DFT results

Calculations on Ge2CSn3Si2 (Cm) with PBEsol+D3(BJ) (remark: doubtful: it includes the strain energy of another functional's geometry) yield an energy of mixing from Ge3Sn3Si2 and C3Sn3Si2 in the Cm structure of 44.62 meV/atom.